We ran DFT (PBE) on 21R-SiC in R3m and found that its ΔE relative to P63mc is 0.08 meV atom⁻¹.